r²SCAN+rVV10 run on Mg/Mo co-substituted Pca2₁ HfO2 (Mg on 3.12% of cation sites, Mo on 3.12% of cation sites), zero stress, one Hf30MgMoO64 special quasirandom structure (SQS) finished: volume per cation = 32.98 Å^3, d_polar, anion average, referenced to fluorite sites = 0.282 Å
r²SCAN+rVV10 run on wurtzite GaN with 4.17% Mg and 2.08% Ta on the cation sublattice, zero stress, single Ga45Mg2TaN48 SQS, homogeneous polarization switching via the nonpolar h-BN-like phase finished: V/N_cation at the transition state = 22.32 Å^3, transition-state c/a ratio = 1.413, theoretical band gap (at the transition state) = 1.86 eV
r²SCAN+rVV10 run on antipolar orthorhombic (Pbca) ZrO2 with Gd on 12.5% of the cation sites and compensating vacancies on 3.12% of the O sites, clamped to the polar phase's (001) plane at -2% biaxial strain, in its own lowest orientation, one quasi-random Zr28Gd4O62 cell finished: volume per cation = 34.49 Å^3, average biaxial film stress σf (compressive negative) = -1.5 GPa
r²SCAN+rVV10 run on Ge/Ce co-substituted Pca2₁ ZrO2 (Ge on 3.12% of cation sites, Ce on 3.12% of cation sites), zero stress, single Zr30GeCeO64 SQS cell, homogeneous polarization switching with polar and spacer layers interchanged finished: V/N_cation at the transition state = 34.13 Å^3, theoretical band gap (at the transition state) = 2.55 eV
r²SCAN+rVV10 run on Y/P co-substituted Pca2₁ HfO2 (Y on 3.12% of cation sites, P on 3.12% of cation sites), fully relaxed, one Hf30YPO64 SQS, lowest unconstrained polarization switching pathway found for 32 f.u. finished: V/N_cation at the transition state = 33.29 Å^3, theoretical band gap (at the transition state) = 4.42 eV
r²SCAN+rVV10 run on layered hexagonal AlN (layers constrained to be planar) with 16.7% of all cations replaced by Y, exclusively in alternate basal planes, variable-cell relaxation to zero stress, Al40Y8N48 supercell finished: volume per cation = 21.97 Å^3, lattice parameter ratio c/a = 1.279
r²SCAN+rVV10 run on cubic zinc-blende ZnO with 16.7% of the cations substituted by Li and 16.7% by In, zero stress, one Zn32Li8In8O48 special quasirandom structure (SQS) finished: volume per cation = 24.04 Å^3
r²SCAN+rVV10 run on zinc blende AlN with Mg on 25% of the cation sites and Ge on 25% of the cation sites, stress-free, one quasi-random Al24Mg12Ge12N48 cell finished: volume per cation = 22.13 Å^3
r²SCAN+rVV10 run on polar Pca2₁ ZrO2 containing In on 6.25% of cation sites together with compensating O-site vacancies on 1.56% of O sites, uniform switching through the tetragonal structure, (111) film, ε_biax = 0%, one quasirandom Zr30In2O63 cell finished: V/N_cation at the transition state = 34.00 Å^3, theoretical band gap (at the transition state) = 3.93 eV
r²SCAN+rVV10 run on wurtzite ZnO with La on 4.17% of the cation sites and compensating vacancies on 2.08% of the cation sites, stress-free, one quasi-random Zn45La2O48 cell, lowest unconstrained path found for polarization reversal in 48 formula units finished: V/N_cation at the transition state = 24.24 Å^3, transition-state c/a ratio = 1.617, theoretical band gap (at the transition state) = 1.43 eV
r²SCAN+rVV10 run on layered hexagonal GaN alloyed with In (8.33% of the cation sublattice), flat layers imposed, in-plane lattice fixed to that of wurtzite (0001) at -3% biaxial strain, one Ga44In4N48 special quasirandom structure finished: volume per cation = 24.74 Å^3, lattice parameter ratio c/a = 1.899, average biaxial film stress σf (compressive negative) = -15.1 GPa
r²SCAN+rVV10 run on wurtzite AlN with 16.7% Mg and 16.7% Ge on the cation sublattice, fully relaxed, one Al32Mg8Ge8N48 SQS, lowest unconstrained polarization switching pathway found for 48 f.u. finished: V/N_cation at the transition state = 22.00 Å^3, transition-state c/a ratio = 1.620, theoretical band gap (at the transition state) = 2.49 eV